Calculated properties

cubic NiGa₂ (Fm3̄m), (2 1 0)-oriented surface, no spin by r2SCAN -> surface energy 1.50 J/m²
tetragonal ordered Sn₀.₂Ge₀.₈ (I4₁/a), (2 1 0)-oriented surface by r2SCAN+rVV10 -> surface energy 1.22 J/m²
orthorhombic Ag₄₇BiS₂₄ (Amm2), (1 2 0)-oriented surface by r2SCAN (remark: perhaps lowered by a distortion) -> surface energy 0.33 J/m²
hexagonal Sc₂Hf₃B₂C₄ (P6₃/mmc), (101̄7)-oriented surface by r2SCAN -> surface energy 2.83 J/m²
orthorhombic OsGe₂ (Cmce), (1 1 0)-oriented surface by r2SCAN+rVV10 -> surface energy 1.36 J/m²
K2Ca3Rh9P7 (P-6), (10-10) surface by r2SCAN+rVV10 -> surface energy 0.93 J/m²
tetragonal Mg₃Pt₅Ge (P4/nmm), (0 0 1)-oriented surface, another cut by r2SCAN -> surface energy 1.38 J/m²
wurtzite BP (P63mc), (11-20) surface by r2SCAN+rVV10 -> surface energy 1.95 J/m²
monoclinic TiTe₃ (P2₁/m), (1 0 1̄)-oriented surface by r2SCAN+D4 -> surface energy 0.20 J/m²
orthorhombic Hf₃N₄ (Pnma), (1 0 0)-oriented surface by r2SCAN -> surface energy 1.64 J/m²
monoclinic CaLaCuGaO₅ (Cm), (1 1 0)-oriented surface by r2SCAN -> surface energy 1.18 J/m²
rhombohedral Ti₂RuIr₂Ge₂ (R3m), (112̄0)-oriented surface by r2SCAN -> surface energy 2.09 J/m²
orthorhombic ordered Hf₀.₅Zr₁.₅O₃ (Cmm2), (0 2 1)-oriented surface by r2SCAN -> surface energy 1.67 J/m²
tetragonal ordered In₁.₅Ga₀.₅S₃ (I4₁/amd), (0 0 1)-oriented surface by r2SCAN -> surface energy 0.26 J/m²
tetragonal Hg₃Zn₃Se₄S₂ (I4̄2d), (1 1 0)-oriented surface by r2SCAN+rVV10 -> surface energy 0.44 J/m²
rhombohedral LaGe₃ (R3̄m), (011̄5)-oriented surface by r2SCAN -> surface energy 0.59 J/m²
NiAs-type BaO (P6₃/mmc), (202̄3)-oriented surface by r2SCAN -> surface energy 0.66 J/m²
tetragonal NaCaOF (P4/mmm), (0 0 1)-oriented surface by r2SCAN -> surface energy 0.51 J/m²
double perovskite Ca₂InTaO₆, (1 1 2)-oriented surface by r2SCAN -> surface energy 1.38 J/m²
orthorhombic TiB₂O₅ (Pbcn), (1 0 1)-oriented surface by r2SCAN -> surface energy 0.60 J/m²
MoO3 (P63/m), (10-10) surface by r2SCAN+U+rVV10 -> surface energy 0.33 J/m²
CuGaSi2O6 (C2/c), (110) surface by r2SCAN -> surface energy 0.79 J/m²
rhombohedral Ca₃MgTe₄ (R3̄m), (011̄5)-oriented surface by r2SCAN+rVV10 -> surface energy 0.53 J/m²
Th4Si3Bi (R-3m), (01-18) surface by r2SCAN+rVV10 -> surface energy 1.05 J/m²
akimotoite (MgSiO₃) (R3̄), (0001)-oriented surface by r2SCAN -> surface energy 1.22 J/m²
CaPd4Al (P6/mmm), (30-31) surface by r2SCAN -> surface energy 1.35 J/m²
orthorhombic MgSi₂O₅ (Cmme), (1 1 1)-oriented surface by r2SCAN -> surface energy 0.79 J/m²
La6PdGa2 (P-62m), (21-30) surface by r2SCAN -> surface energy 0.89 J/m²
orthorhombic AgPbRu₂O₇ (Imma), (1 0 1)-oriented surface by r2SCAN -> surface energy 0.98 J/m²
orthorhombic TiZnGa₂ (Pmma), (2 1 0)-oriented surface by r2SCAN -> surface energy 1.25 J/m²
BaIrGa3 (Imma), (010) surface by r2SCAN -> surface energy 0.83 J/m²
orthorhombic Mg₄As₂O (Pnma), (0 1 0)-oriented surface by r2SCAN+rVV10 -> surface energy 1.06 J/m²